Computed values

Task: estimate the HSE06+BSE result for Na2SrS2 (sodium strontium sulfide) (P-3m1).
Answer: refractive index at 589 nm with excitons 2.285